Calculated properties

formula  system  method  remark  distance from the Br atom to its nearest neighbour, Hf (charge -1) [Å]  displacement of the Br atom from the lattice site (charge -1) [Å]  distance from the Br atom to its nearest neighbour, Hf (charge -2) [Å]  displacement of the Br atom from the lattice site (charge -2) [Å]
tetragonal HfO2  Br dopant on an O site  r2SCAN meta-GGA  this charge state isn't settled  2.53  0.41  2.50  0.45